| compound | space group | system | method | result | experiment |
|---|---|---|---|---|---|
| Co₃Ni₂Si₁₀ (cobalt nickel silicide) | No. 12 | - | PBE | minimum first-shell distance around Ni 2.329 Å; maximum distance from Ni to its first-shell neighbors 2.360 Å | - |
| cristobalite-type BAsO₄ | - | (110)-plane biaxial strain: +3%, cell clamped out of plane | PBEsol | lowest optical-branch frequency at the BZ center (negative for an imaginary mode) 183.1 1/cm; one-third of the trace of the high-frequency dielectric tensor 3.023; mean long-wavelength refractive index 1.739 | unstrained BAsO4 (tetragonal, I-4): refractive index 1.68 (at 589 nm) |
| CrNbCSi | R3m | - | vdW-DF-cx | magnetization M 0.11 μ_B/atom | - |
| GaN (gallium nitride) | No. 194 | - | r2SCAN+rVV10 | D_calc 4.580 g cm⁻³; average nearest-neighbor distance ⟨dNN⟩ 1.839 Å; length of lattice vector a 3.186 Å; c 6.908 Å; mean Ga-site bond distance (CN = 3) 1.839 Å | GaN (P63mc): density 6.1 g/cm³ (298 K) |